| Formula | Space group | System | Method | Remark | Result |
|---|---|---|---|---|---|
| InGaZnO4 | - | recoiling O atom, layered, Ga/Zn-ordered structure, axes b < a < c, bonded to 2 Ga and 2 Zn, 182-atom cell at 0 K, kicked about 3° off the line of one of its bonds, towards that neighbour, 3° from pointing at a bonded neighbour, 82° from the c axis, on a line that passes 0.1 Å from the Ga atom 1.9 Å ahead, one trajectory after a recoil of 35.7 eV | r²SCAN molecular dynamics | may be off, as a trajectory didn't conserve energy well | ΔE_pot at 2.71 fs (relative to the pristine crystal) 7.44 eV; ΔE_pot at 3.82 fs (relative to the pristine crystal) 18.65 eV; ΔE_pot at 5.68 fs (relative to the pristine crystal) 28.11 eV; ΔE_pot at 8.64 fs (relative to the pristine crystal) 3.43 eV; ΔE_pot at 12.76 fs (relative to the pristine crystal) 2.15 eV; ΔE_pot at 18.51 fs (relative to the pristine crystal) 6.84 eV |
| InP | F-43m | recoiling P atom, bonded to 4 In, 144-atom cell at 0 K, kicked along [-0.2 -1 -0.57], 29° from pointing at a bonded neighbour, on a line that passes 1.2 Å from the In atom 2.2 Å ahead, one trajectory after a recoil of 14.3 eV | r²SCAN molecular dynamics | - | ΔE_pot at 3.59 fs (relative to the pristine crystal) 0.66 eV; ΔE_pot at 6.06 fs (relative to the pristine crystal) 2.02 eV; ΔE_pot at 8.69 fs (relative to the pristine crystal) 4.28 eV; ΔE_pot at 11.67 fs (relative to the pristine crystal) 6.93 eV; ΔE_pot at 17.19 fs (relative to the pristine crystal) 6.82 eV; ΔE_pot at 26.14 fs (relative to the pristine crystal) 4.47 eV |
| Si2N2O | - | recoiling O atom, sinoite structure, axes c < b < a, bonded to 2 Si, 200-atom cell at 0 K, kicked about 3° off [001], 79° from pointing at a bonded neighbour, on a line that passes 0.2 Å from the O atom 4.8 Å ahead, one trajectory after a recoil of 17.2 eV | PBEsol on r²SCAN geometries | not checked against measurements; may be off, as a trajectory didn't conserve energy well | excess potential energy ΔE_pot over the pristine lattice at the trajectory's highest-energy snapshot 12.83 eV |
| BN | - | recoiling B atom, hexagonal BN structure, bonded to 3 N, 192-atom cell at 0 K, at r2SCAN+rVV10's lattice, kicked about 3° off [0001], 88° from pointing at a bonded neighbour, on a line that passes 0.2 Å from the N atom 3.2 Å ahead, one trajectory after a recoil of 39.1 eV | r²SCAN molecular dynamics | - | ΔE_pot at 22.97 fs (relative to the pristine crystal) 25.10 eV; ΔE_pot at 34.95 fs (relative to the pristine crystal) 23.31 eV; ΔE_pot at 50.59 fs (relative to the pristine crystal) 25.15 eV; ΔE_pot at 76.27 fs (relative to the pristine crystal) 22.16 eV; ΔE_pot at 114.59 fs (relative to the pristine crystal) 22.83 eV; ΔE_pot at 171.14 fs (relative to the pristine crystal) 20.03 eV |
| WSe2 | - | recoiling Se atom, 2H polytype, bonded to 3 W, 150-atom cell at 0 K, at r2SCAN+rVV10's lattice, kicked about 3° off [000-1], 128° from pointing at a bonded neighbour, on a line that passes 0.2 Å from the W atom 4.9 Å ahead, one trajectory after a recoil of 46.9 eV | PBEsol on r²SCAN geometries | not checked against measurements | excess potential energy ΔE_pot over the pristine lattice at the trajectory's highest-energy snapshot 31.72 eV |